Computed values

Within r2SCAN, the (110) Y5IrZn4 surface (P4/mmm) (9.9 Å film) is found to have a surface formation energy of 1.17 J m-2. the (100) YIr2P2 surface (P4/nmm) (6.1 Å film) was studied in HISS (remark: doubtful: it includes the strain energy of another functional's geometry), where its surface formation energy equals 1.55 J m-2. Within r2SCAN, the (110) surface of RuFeP4 (P2/m) (9.7 Å film) is found to have a surface formation energy of 1.63 J m-2. the (010) RhGeO4 surface (Cmmm) (12.6 Å film) was studied in r2SCAN, where its surface formation energy equals 1.51 J m-2.